interstitial H near the interface of pseudomorphic Si on Si0.75Ge0.25(001) (bonded to 2 Si (charge +1) or 1 Si (charge -1), 1.3 Å into Si from interface 1) was studied in hybrid DFT (HSE06) (remark: one site in one model; a metastable level; this method missed its lab check), where its transition level above valence band of Si (0/-1) equals 0.63 eV and its transition level below conduction band of Si (0/-1) equals 0.35 eV.

Within PBE0-D3(BJ)//ωB97M-V, the gas-phase reaction GaH2(NEt2) → GaH2(NHEt) + C2H4 (remark: not checked against measurements) is found to have an activation enthalpy at 298 K (one step) of 290.3 kJ/mol.

Within RPBE//r²SCAN+rVV10, the reaction Ni* + 2 Cl* + 2 CH3SH(g) → Ni vacancy + Ni(SCH3)2(g) + 2 HCl(g) at a top Ni atom (originally bonded to 5 Cl) on (10-14) facet of NiCl2 (periodic surface cell, 1.44 nm² in area) (remark: r2SCAN+rVV10 missed its lab check on which materials etch; another spin state is close in energy; its electronic state is in doubt) is found to have an overall reaction energy per atom removed of 2.06 eV.

the dissociative (e,2e) reaction of gas-phase CH2 leading to neutral CH and the H⁺ ion was studied in r²SCAN-D4//ωB97X-D3(BJ) (remark: not checked against measurements), where its thermochemical threshold energy at 0 K equals 18.30 eV.

An F atom (bonded to Ti of the surface; one of 2 alike) of reacted NF3 (split into N (on Si and Ti), F (on Si) and 2 × F (on Ti)) on bare C54-TiSi2(001) (coverage 0.64 per nm²) was studied in PBEsol ΔSCF on r²SCAN+rVV10 geometries (remark: its lab check passed, but had no case like this; the thin slab distorts; the surface is metastable, as it has a lower form; other products may be lower), where its core-level F 1s binding energy (from the Fermi level, calibrated to one measured line) equals 683.74 eV.

An O atom (bonded to 2 In and 2 Zn; to 2 In and 1 Zn without the defect; 3.80 Å from the defect) at an O vacancy (charge 0; the missing O was bonded to 2 In and 2 Zn; nearest metals Zn at 1.6 Å, In at 1.7 Å, In at 2.4 Å, Zn at 2.4 Å and Zn at 3.7 Å) in amorphous indium gallium zinc oxide with an atomic ratio of In:Ga:Zn = 2:1:3 was studied in DFT (r2SCAN) (remark: not checked against measurements; a learned potential made the glass; with the core hole its sign may differ), where its initial-state O 1s binding-energy shift (relative to its element's mean in the defect-free film) equals -0.26 eV and its initial-state O 1s binding-energy shift (relative to the same atom without the defect) equals -0.09 eV.

A full inhibitor layer of aniline (bound by aniline → C6H6N* + H*, opening a bond of the surface) on dehydrated a-SiO2 (1.4 free OH nm⁻², strained and exposed Si) (A = 1.45 nm², θ = 1.4 molecules nm⁻²) was studied in r²SCAN+rVV10 (remark: one more molecule would fit; one patch of a glass that a learned potential made; sensitive to the site; the slab has a lower form), where its highest occupied level of the slab (relative to vacuum) equals -5.55 eV and its lowest unoccupied level of the slab (relative to vacuum) equals -1.51 eV.

La on Zr's site in a stack of orthorhombic Hf0.5Zr0.5O2 between TiN(111) electrodes with 5.6 more O per nm² (2.9 Å from the electrode's outer plane at interface 2, at a site bonded to 6 O, 6.3×10¹³ per cm²) was studied in DFT (r2SCAN) (remark: one site in one model), where its number of Bader electrons that the electrode gains from the defect equals -0.37, its length of the La atom's shortest bond, to O equals 2.25 Å and its Bader charge of the La atom equals 2.12 e.

Within DFT (r2SCAN), an O atom (bonded to 2 In and 1 Ga; 3.56 Å from the defect) at an O vacancy (charge +2; the missing O was bonded to 2 In, 1 Ga and 1 Zn; nearest metals Ga at 2.1 Å, Zn at 2.4 Å, In at 2.4 Å, In at 2.6 Å and Ga at 3.2 Å) in amorphous In-Ga-Zn oxide (In:Ga:Zn = 2:1:2) (remark: not checked against measurements; a learned potential made the glass; without the cell's charged background, about 0.2 eV higher per unit of positive charge; with the core hole its sign may differ) is found to have an initial-state O 1s binding-energy shift (relative to its element's mean in the defect-free film) of 0.47 eV and an initial-state O 1s binding-energy shift (relative to the same atom without the defect) of -0.03 eV.

Within rev-vdW-DF2, adsorbed POCl3 on bare Cu(111) (coverage 1.14 per nm², reacted: split into POCl2 (on Cu) and Cl (on Cu), 1 P-Cl bond opened) (remark: the same calculation in r2SCAN+rVV10 missed its lab check; other products may be lower) is found to have a reactive adsorption energy from the gas (negative if exothermic) of -2.15 eV.

Ir on Ru's site in amorphous Ru37Ta37N26 (mean over sites) was studied in DFT (r2SCAN) (remark: not checked against measurements; a learned potential made the glass; only 2 sites gave a value; sites were chosen for an easy hop of the host's atom), where its barrier to hop into a neighbouring Ru vacancy equals 1.56 eV.

Within transition-state theory on rev-vdW-DF2//r²SCAN+rVV10, the reaction H2O → OH* + H* (dissociative adsorption) on bare Mo(110) (1.12 nm² cell) (remark: r2SCAN+rVV10 missed its lab check on barriers) is found to have a log10 of the rate constant of crossing the barrier in s⁻¹ (from the adsorbed state, 100 °C) of 9.6, a log10 of the rate constant of crossing the barrier in s⁻¹ (from the adsorbed state, 200 °C) of 10.1, a log10 of the rate constant of crossing the barrier in s⁻¹ (from the adsorbed state, 300 °C) of 10.5 and a log10 of the rate constant of crossing the barrier in s⁻¹ (from the adsorbed state, 400 °C) of 10.7.

rutile TiO2 ((100) film at +3% biaxial strain, space group Pnn2, the ideal rutile cell's axes) was studied in r²SCAN+rVV10 (remark: not checked against measurements; undoped rutile TiO2 comes out much too soft), where its mean polar displacement of Ti along a equals 0.000 Å, its mean polar displacement of Ti along b equals 0.000 Å and its mean polar displacement of Ti along c equals 0.126 Å.

the bcc Mo(110) / 6 atomic planes of Ta-terminated anti-CdI2-type Ta2N(0001) / bcc Mo(110) junction (stack given from the bottom up, 9/8/9 in-plane cell matching, maximum strain 2.5%, parallel close-packed rows) was studied in DFT (r2SCAN) (remark: an idealized interface), where its interlayer spacing (between the Ta2N and the upper Mo) equals 2.34 Å, its shortest N-Mo distance (between the Ta2N and the upper Mo) equals 3.72 Å and its shortest Ta-Mo distance (between the Ta2N and the upper Mo) equals 2.73 Å.

H2 adsorbed on amorphous WO3 with 4.1 OH per nm² (a model of tungsten's native oxide), carrying the product of O-H* + MoO2Cl2 → O-MoO2Cl* + HCl (1.46 nm² of surface per supercell) was studied in rev-vdW-DF2//r²SCAN+rVV10 (remark: not checked against measurements; one patch of a glass that a learned potential made; the precursor's own reaction is doubtful), where its molecular adsorption energy (negative if bound) equals -0.03 eV.

interstitial H in a non-crystalline In-Ga-Zn mixed oxide (In:Ga:Zn = 4:2:3 by moles of metal) (-1 charge, hydroxyl H on an O linked to Zn at 2.12, 2.13 Å and In at 2.28 Å, next O at 2.37 Å from H) was studied in DFT (r2SCAN) (remark: a learned potential made the glass; this method's wavenumbers just missed their lab check), where its harmonic O-H stretch wavenumber equals 3715 cm-1, its O-H bond length equals 0.967 Å and its Bader charge of H equals 0.55 e.

Ru diffusing interstitially in tetragonal IrO2 [P4_2/mnm, tetragonal] was studied in DFT (r2SCAN), where its Bader charge of Ru (at the transition state) equals 1.18 e, its magnetic moment of Ru (at the transition state) equals 0.18 μB, its relaxation volume (at the transition state) equals 13.4 Å³, its shortest Ru-O distance (at the transition state) equals 1.99 Å and its shortest Ru-Ir distance (at the transition state) equals 2.45 Å.

the gas-phase dissociation Zn(SiMe3) → Zn + SiMe3 was studied in r²SCAN-D4//ωB97X-D3(BJ) (remark: not checked against measurements), where its bond dissociation energy at 0 K equals 0.66 eV.

the aqueous cleavage of the Si-Si bond of SiH(OSiH3)2-SiH3 (a cluster model of silicon's native oxide) by HF2⁻ (3 further explicit waters, etchant at 1 mol/L, associative path) was studied in B3LYP-D4/C-PCM (remark: this method missed its lab check; rough, as its top isn't a saddle), where its Gibbs energy rise at 25 °C (between the two points that set ωB97M-V's barrier) equals 52.8 kJ/mol.

HfO2:Co (Pca2₁, 6.25% cation-site substitution, 3.12% of O sites vacant for charge balance) (no applied stress, one SQS realization with cell contents Hf30Co2O62) was studied in r²SCAN+rVV10, where its volume per cation site equals 33.09 Å³, its mean polar displacement of the anions from their fluorite sites equals 0.263 Å and its net spin moment of the cell (from a start with parallel spins) equals 6 μB.

HfO2:Ba (Pca2₁, 3.12% cation-site substitution, 1.56% of O sites vacant for charge balance) (epitaxially strained to the (001) plane of the polar phase at 0% biaxial strain, in its own lowest-energy orientation, single Hf31BaO63 SQS) was studied in DFT (LDA) (remark: not checked against measurements), where its computed band gap (counting any defect levels) equals 3.92 eV.

Within rev-vdW-DF2 on r²SCAN+rVV10 geometries, one Au atom on free-standing monolayer 1H-MoS2 with one S vacancy in the upper face, at 6% biaxial tension (remark: the same calculation in r2SCAN+rVV10 missed its lab check) is found to have a binding energy (at its deepest site, against the free atom, positive if bound) of 3.88 eV and an energy relative to an adatom on the pristine sheet (at its deepest site) of -2.97 eV.

Within HSE06 on r²SCAN geometries, an In atom (neighbours O at 2.12, 2.15, 2.17, 2.26 and 2.30 Å; nearest metal Ga at 3.23 Å; 1.9 Å from the defect) at an O vacancy holding one H (charge 0; as H on metal; the missing O was bonded to 3 In and 1 Zn; nearest metals In at 1.9 Å, Ga at 1.9 Å, In at 2.5 Å, In at 3.0 Å and Zn at 3.0 Å) in amorphous indium gallium zinc oxide with an atomic ratio of In:Ga:Zn = 4:1:1 (remark: not checked against measurements; a learned potential made the glass; the structure isn't a minimum in HSE06; it may ionize in a larger cell; this method's Ga and In couplings were 30 to 70% too small in two measured radicals; the isotropic part lacks core polarization; this form is never the stable one in HSE06) is found to have an isotropic ¹¹⁵In hyperfine coupling of 1320 MHz, a principal ¹¹⁵In hyperfine value (smallest in size) of 1265 MHz, a principal ¹¹⁵In hyperfine value (middle in size) of 1270 MHz and a principal ¹¹⁵In hyperfine value (largest in size) of 1426 MHz.

an isolated Mn atom on suspended graphene with a 555-777 reconstructed double vacancy was studied in rev-vdW-DF2 on r²SCAN+rVV10 geometries (remark: the same calculation in r2SCAN+rVV10 missed its lab check), where its binding energy (at its deepest site, against the free atom, positive if bound) equals 1.34 eV and its energy relative to an adatom on the pristine sheet (at its deepest site) equals -1.14 eV.

Within harmonic transition-state theory on rev-vdW-DF2, the reaction Ru(acac)* + O* → Ru* + CH3C(O)2CHC(CH3)O* on Ru(10-11) (acac: acetylacetonate) (remark: this method missed its lab check on barriers; the saddle is only one stage's, and another may be higher; the barrier may be too low, as DFT didn't follow the whole path; DFT didn't follow the whole path; the saddle is mainly another motion than the bond's breaking) is found to have a log10 of the backward rate constant in s⁻¹ (300 °C, per site at unit coverages) of 2.6.

an isolated pair of neutral Li and Hf atoms (lowest electronic state found, classical scattering by the repulsive part of the potential, by centre-of-mass energy) was studied in scalar-relativistic CCSD(T) (remark: not checked against measurements), where its momentum-transfer cross section (at 100 eV) equals 2.13 Å², its momentum-transfer cross section (at 300 eV) equals 1.12 Å², its momentum-transfer cross section (at 1000 eV) equals 0.506 Å² and its momentum-transfer cross section (at 3000 eV) equals 0.214 Å².

Within HSE06 on r²SCAN geometries, an O vacancy (charge +1; the missing O was bonded to 1 In and 3 Zn; nearest metals Zn at 1.3 Å, Zn at 1.7 Å, Zn at 2.3 Å, In at 2.6 Å and Zn at 3.3 Å) in amorphous In-Zn-O with In:Zn = 1:5 (remark: not checked against measurements; a learned potential made the glass; it may ionize in a larger cell; this form is never the stable one in HSE06) is found to have a standard deviation of the whole ESR pattern from In, Ga and H hyperfine splittings of 9.4 mT, a standard deviation of the whole ESR pattern from In, Ga and H hyperfine splittings (without the nucleus that adds most) of 3.0 mT and a participation ratio of the spin (as a share of a cell of about 150 atoms) of 0.063.

the gas-phase reaction Mg(NHtBu)2 → Mg(NHtBu) + NHtBu was studied in PBE0-D3(BJ) (remark: not checked against measurements), where its bond dissociation enthalpy at 298 K equals 304.7 kJ/mol and its reaction entropy at 298 K and 1 bar equals 183 J/(mol K).

gaseous Ta(NEtMe)2 (name: bis(ethylmethylamido)tantalum) was studied in binary-encounter-Bethe (BEB) theory on Hartree-Fock orbitals with an ωB97M-V threshold (remark: not checked against measurements; Hartree-Fock's electronic state may differ from DFT's), where its electron-impact ionization rate coefficient (Maxwellian electrons, kT = 2 eV) equals 2.5e-15 m³/s, its electron-impact ionization rate coefficient (Maxwellian electrons, kT = 3 eV) equals 1.1e-14 m³/s, its electron-impact ionization rate coefficient (Maxwellian electrons, kT = 5 eV) equals 5e-14 m³/s and its electron-impact ionization rate coefficient (Maxwellian electrons, kT = 10 eV) equals 2.1e-13 m³/s.

a free-standing (110) film of 11 cation layers cut from zinc blende (F-43m) ZnO (orientation given in the axes of a 4.5 × 4.5 × 4.5 Å cell, both faces clean) was studied in r²SCAN+rVV10 (remark: not checked against measurements; the k-mesh can miss a band edge), where its ionisation energy (mean of both faces) equals 6.12 eV, its electron affinity (mean of both faces) equals 4.86 eV and its computed band gap (counting any surface states) equals 1.27 eV.

Within DFT (r2SCAN), the Mn_Hf defect in monoclinic HfZrO4 [Pc, monoclinic] (spin state with total moment 3 μB for defect charge 0 and 4 μB for defect charge -1) (remark: the host also self-traps holes; such energies were too low in their lab check) is found to have a vertical emission energy if radiative (hole capture at charge -1) of 0.42 eV and a vertical photoionization energy (hole release from charge 0) of 3.03 eV.

A Zn atom (bonded to 4 O; 3.42 Å from the defect) at interstitial H (charge +1; as a hydroxyl; nearest metals Zn at 2.3 Å, Ga at 2.5 Å, Zn at 2.6 Å, Ga at 2.7 Å and Zn at 3.4 Å) in amorphous InGaZnO4 was studied in HSE06 on r²SCAN geometries (remark: such values missed their lab check; a learned potential made the glass), where its quadrupole coupling C_Q of ⁶⁷Zn equals 32.6 MHz.